First-principles data

r2SCAN+rVV10 shifted to the HSE06 gap gives Cl7CsSc2 in P21/m a n(589 nm) at 31° from the a axis of 1.77, a refractive index along the b axis at 589 nm of 1.84 and a RI at 589 nm (31° from the c axis) of 1.85.
r2SCAN+rVV10 shifted to the HSE06 gap predicts that C28H32N6 in P-1 has a RI at 589 nm (3° from the c axis) of 1.66, a refractive index n for 589 nm light polarised nearly perpendicular to (010) of 1.76 and a n(589 nm) at 7° from the a axis of 1.81.
r2SCAN+U shifted to the HSE06 gap predicts that LiFe(SO4)2 in P21 has a RI at 589 nm (16° from the c axis) of 1.81, a n(589 nm) at 22° from the a axis of 1.82 and a refractive index along the b axis at 589 nm of 1.82.
r2SCAN shifted to the HSE06 gap predicts that SrErF5 in C2/c has a n(589 nm) at 40° from the a axis of 1.51, a RI at 589 nm (43° from the c axis) of 1.53 and a refractive index along the b axis at 589 nm of 1.53.
r2SCAN+rVV10 shifted to the HSE06 gap gives C14H18BrNO4S in P21 a refractive index along the b axis at 589 nm of 1.63, a refractive index approximately perpendicular to (001) at a wavelength of 589 nm of 1.74 and a n(589 nm) at 3° from the a axis of 1.78.
r2SCAN+rVV10 shifted to the HSE06 gap gives Cl6Cu2HgRb2 in C2/m a refractive index along the b axis at 589 nm of 2.26, a RI at 589 nm (16° from the c axis) of 2.27 and a n(589 nm) at 14° from the a axis of 2.42.
r2SCAN shifted to the HSE06 gap gives Li4Np3S8Y in R-3m a real part of the refractive index at 589 nm with the electric field perpendicular to c of 3.09 and a n (E ∥ c, λ = 589 nm) of 2.48.
r2SCAN+rVV10 shifted to the HSE06 gap predicts that Br6KRbTc in P-31c has a real part of the refractive index at 589 nm with the electric field perpendicular to c of 2.02 and a n (E ∥ c, λ = 589 nm) of 2.07.
r2SCAN shifted to the HSE06 gap predicts that CsK2O5Pu in Immm has a refractive index n along [100] at λ = 589 nm of 2.05, a refractive index along the b axis at 589 nm of 2.00 and a n (E ∥ c, λ = 589 nm) of 2.01.
r2SCAN shifted to the HSE06 gap gives K4W2O6S2·3H2O in C2/c a RI (λ = 589 nm, ⊥ ab plane) of 1.72, a refractive index n along [100] at λ = 589 nm of 1.79 and a refractive index along the b axis at 589 nm of 1.81.
r2SCAN+rVV10 shifted to the HSE06 gap predicts that Be2Br8KNp in R-3 has a real part of the refractive index at 589 nm with the electric field perpendicular to c of 1.82 and a n (E ∥ c, λ = 589 nm) of 1.85.
r2SCAN shifted to the HSE06 gap gives BaIn2Nd2O7 in P42/mnm a real part of the refractive index at 589 nm with the electric field perpendicular to c of 2.04 and a n (E ∥ c, λ = 589 nm) of 2.06.
r2SCAN+rVV10 shifted to the HSE06 gap gives GaSe2 in P-1 a n(589 nm) at 25° from the a axis of 2.54, an index of refraction at 30° to the b-axis for a wavelength of 589 nm of 2.87 and a RI at 589 nm (54° from the c axis) of 3.11.
r2SCAN+rVV10 shifted to the HSE06 gap predicts that Ga2MgSeTe3 in P1 has an index of refraction at 42° to the b-axis for a wavelength of 589 nm of 2.99, a n(589 nm) at 42° from the a axis of 3.08 and a RI at 589 nm (39° from the c axis) of 3.13.
r2SCAN+rVV10 shifted to the HSE06 gap predicts that C10H10N4NiS4 in C2/c has a refractive index along the b axis at 589 nm of 0.00, a n (E ∥ c, λ = 589 nm) of 1.70 and a refractive index along a* (λ = 589 nm) of 2.25.
r2SCAN+rVV10 shifted to the HSE06 gap predicts that platinum disulfide in P21/c has a RI at 589 nm (almost normal to the bc plane) of 2.60, a RI at 589 nm (3° from the c axis) of 3.62 and a refractive index along the b axis at 589 nm of 3.64.
r2SCAN+rVV10 shifted to the HSE06 gap predicts that BaPdP in P21/c has a RI at 589 nm (5° from the c axis) of 2.09, a refractive index along the b axis at 589 nm of 2.63 and a RI at 589 nm (almost normal to the bc plane) of 3.43.
r2SCAN+U shifted to the HSE06 gap gives AcCoIrO6 in P312 a real part of the refractive index at 589 nm with the electric field perpendicular to c of 3.25 and a n (E ∥ c, λ = 589 nm) of 3.62.
r2SCAN+rVV10 shifted to the HSE06 gap predicts that Br3Ce4ClO4 in Amm2 has a refractive index n along [100] at λ = 589 nm of 2.00, a refractive index along the b axis at 589 nm of 1.99 and a n (E ∥ c, λ = 589 nm) of 1.95.
r2SCAN+rVV10 shifted to the HSE06 gap gives Br8Cs3Hg2Tl in P-3m1 a real part of the refractive index at 589 nm with the electric field perpendicular to c of 2.02 and a n (E ∥ c, λ = 589 nm) of 2.14.
r2SCAN+rVV10 shifted to the HSE06 gap predicts that Cs3Pm2TmTe6 in C2/m has a RI (λ = 589 nm, ⊥ ab plane) of 2.63, a refractive index along the b axis at 589 nm of 2.86 and a refractive index n along [100] at λ = 589 nm of 2.86.
r2SCAN+rVV10 shifted to the HSE06 gap predicts that NaEuCl4 in P2/c has a RI at 589 nm (29° from the c axis) of 1.98, a n(589 nm) at 29° from the a axis of 2.46 and a refractive index along the b axis at 589 nm of 2.52.
r2SCAN+rVV10 shifted to the HSE06 gap predicts that Mg2NaP2Rb in P4mm has a real part of the refractive index at 589 nm with the electric field perpendicular to c of 2.86 and a n (E ∥ c, λ = 589 nm) of 2.82.
r2SCAN+U shifted to the HSE06 gap gives Ag2F6Mn in C2/m a RI at 589 nm (30° from the c axis) of 1.96, a n(589 nm) at 55° from the a axis of 2.00 and a refractive index along the b axis at 589 nm of 2.10.